First-principles data

SevenNet-l3i5 (machine-learned potential) gives CrMnAs2 (P-3m1) a bulk modulus B of 101 GPa.

MACE-MPA-0 (machine-learned potential) gives Ti2IrPtSi4 (Pm) (+2.25% shear strain between [010] and [100]) an E_strain of 0.845 meV per atom and a shearing stress of 0.858 GPa.